Computed values

compound & symmetry & case & method & CBM effective mass [m_e] \\
\hline
CdHgPCl & Pmm2 & biaxially strained by -2.4% in the (010) plane & GGA-PBE & 0.17 \\
TiSi3O8 & C2/m & +2.25% biaxial strain in the (010) plane & LAK & 2.70 \\
InAlP2 & P-4m2 & - & MS2 & 0.34 \\
YPb2TaO6 & Amm2 & [010] axis strained by +4.5%, remaining dimensions unchanged & PW91 & 0.46 \\
SiSe2 & P6_222 & - & GGA-PBEsol & 0.16 \\
MgZn3O4 & P3m1 & under biaxial strain of +3% in the (0001) plane, other dimensions fixed & PBE+D4 & 0.18 \\
InAlPAs & R3m & biaxially strained by -0.5% in the (0001) plane & AM05 & 0.08 \\
Sr3NCl3 & Pm-3m & - & PBE+D3 & 0.43 \\